When Pb2SrTeSe2 (P-3m1) is calculated with r2SCAN+rVV10, the density is 6.96 g cm⁻³, the ΔE vs. competing phases is 25 meV per atom and the cohesive energy is 3.84 eV atom⁻¹.
When Ge2As2Te5 (trigonal, P-3m1) is measured, the density is 6.3 g/cm³ (X-ray density). We ran rev-vdW-DF2 on Ge2As2Te5 (P63mc) and found that its density is 6.11 g cm⁻³, its ΔE vs. competing phases is 6 meV per atom and its DOS at the Fermi level is 0.06 per eV per atom.
When Ag3SiH2I3 (P21/m) is calculated with r²SCAN, the density is 4.80 g cm⁻³, the ΔE vs. competing phases is 64 meV per atom and the cohesive energy is 2.55 eV atom⁻¹.
We ran r²SCAN on Sc2SbSe (R-3m) and found that its density is 5.28 g cm⁻³, its ΔE vs. competing phases is 38 meV per atom, its cohesive energy is 4.74 eV atom⁻¹ and its DOS at the Fermi level is 0.49 per eV per atom.
We ran LDA on ZnAu5 (C2/m) and found that its density is 18.16 g cm⁻³ and its DOS at the Fermi level is 0.28 per eV per atom.
We ran r²SCAN on ScTa2C3 (P-3m1) and found that its density is 10.67 g cm⁻³, its ΔE vs. competing phases is 21 meV per atom, its cohesive energy is 7.94 eV atom⁻¹ and its DOS at the Fermi level is 0.24 per eV per atom.
We ran r2SCAN+rVV10 on K8Sr9Sn7HCl38F (P1) and found that its density is 3.25 g cm⁻³, its ΔE vs. competing phases is 34 meV per atom and its cohesive energy is 3.80 eV atom⁻¹.
As measured, In2Se3 (phase not stated) has a density of 5.67 g/cm³ (300 K) and a cohesive energy of 3.05 eV per atom (heats of formation). When In2Se3 (Cm) is calculated with r2SCAN+rVV10, the density is 5.64 g cm⁻³, the ΔE vs. competing phases is 30 meV per atom and the cohesive energy is 3.32 eV atom⁻¹.
We ran r²SCAN on Ce2Tl2O7 (Fd-3m) and found that its density is 8.47 g cm⁻³, its ΔE vs. competing phases is 159 meV per atom and its cohesive energy is 5.13 eV atom⁻¹.
When ordered Sc0.8In0.2N (I4/m) is calculated with r²SCAN, the density is 5.21 g cm⁻³, the ΔE vs. competing phases is 59 meV per atom and the cohesive energy is 5.95 eV atom⁻¹.
We ran r2SCAN+U on Ba2MnO3 (Pnma) and found that its density is 5.90 g cm⁻³ and its ΔE vs. competing phases is 33 meV per atom.
When Tc24Ti22Sc4Ba (P4/mmm) is calculated with PBEsol, the density is 7.49 g cm⁻³ and the DOS at the Fermi level is 0.82 per eV per atom.
When Nb4N5 (I-4m2) is calculated with r²SCAN, the density is 7.74 g cm⁻³, the ΔE vs. competing phases is 45 meV per atom, the cohesive energy is 6.73 eV atom⁻¹ and the DOS at the Fermi level is 0.26 per eV per atom.
When Si2C2O (R-3m) is calculated with r²SCAN, the density is 3.17 g cm⁻³ and the cohesive energy is 6.33 eV atom⁻¹.
We ran r²SCAN on Be4CuPt (F-43m) and found that its density is 8.67 g cm⁻³, its ΔE vs. competing phases is 12 meV per atom, its cohesive energy is 4.54 eV atom⁻¹ and its DOS at the Fermi level is 0.22 per eV per atom.
We ran r²SCAN on Ga22ZnZrAs24 (Imm2) and found that its density is 5.25 g cm⁻³, its ΔE vs. competing phases is 35 meV per atom and its cohesive energy is 3.33 eV atom⁻¹.
When V2MnSe3 (P63/mmc) is calculated with r²SCAN, the density is 5.74 g cm⁻³, the ΔE vs. competing phases is 12 meV per atom and the cohesive energy is 4.37 eV atom⁻¹.
We ran r²SCAN on Ce2AsO2 (I4/mmm) and found that its density is 6.92 g cm⁻³, its ΔE vs. competing phases is -7 meV per atom, its cohesive energy is 6.27 eV atom⁻¹ and its DOS at the Fermi level is 1.10 per eV per atom.
We ran r2SCAN+rVV10 on TcZn3Mg12Te16 (I-43m) and found that its density is 4.21 g cm⁻³, its ΔE vs. competing phases is 82 meV per atom and its cohesive energy is 3.10 eV atom⁻¹.
When Al2Ga2SiSb2Te (C2) is calculated with r2SCAN+rVV10, the density is 4.49 g cm⁻³ and the cohesive energy is 3.50 eV atom⁻¹.
We ran r2SCAN+rVV10 on Ir2Ca2NaO7 (Cmc21) and found that its density is 7.03 g cm⁻³, its ΔE vs. competing phases is 75 meV per atom, its cohesive energy is 5.23 eV atom⁻¹ and its DOS at the Fermi level is 0.20 per eV per atom.
When Cd2Cs2O3 (P21/c) is calculated with r²SCAN, the density is 6.17 g cm⁻³, the ΔE vs. competing phases is 16 meV per atom and the cohesive energy is 2.95 eV atom⁻¹.
We ran r²SCAN on NbCuO3 (R3c) and found that its density is 6.12 g cm⁻³, its ΔE vs. competing phases is 79 meV per atom and its cohesive energy is 5.87 eV atom⁻¹.
We ran r²SCAN on orthorhombic Y3Ge5 and found that its density is 6.08 g cm⁻³, its ΔE vs. competing phases is 0 meV per atom, its cohesive energy is 4.74 eV atom⁻¹ and its DOS at the Fermi level is 0.35 per eV per atom.